{"compound": "Ca2PaPuAs4", "space_group": "P2/m", "method": "r2SCAN+rVV10", "site moments (Pa) [μB]": 0.07, "site moments (Pu) [μB]": 4.78}
{"compound": "RbRuF5", "space_group": "C2/c", "method": "r2SCAN meta-GGA", "net magnetic moment [μB/atom]": 0.00}
{"compound": "Ca3AuGa3Sn2", "space_group": "P-62m", "method": "r2SCAN meta-GGA", "field gradient Vzz (Ca) [×10²¹ V/m²]": -0.97, "field gradient's asymmetry (Ca)": 0.18, "quadrupole coupling size (Ca) [MHz]": 0.958, "highest NQR line (Ca) [MHz]": 0.205, "field gradient Vzz (Ga) [×10²¹ V/m²]": -3.82, "field gradient's asymmetry (Ga)": 0.18}
{"compound": "RbNa(O2)2", "space_group": "P-1", "method": "r2SCAN shifted to the HSE06 gap", "calculated onset above band gap [eV]": 0.01, "onset of direct absorption at 10 per μm [eV]": 2.36, "direct absorption at 589 nm [per μm]": 0.00, "efficiency of an ideal solar cell 0.5 μm thick by direct absorption [%]": 16.9}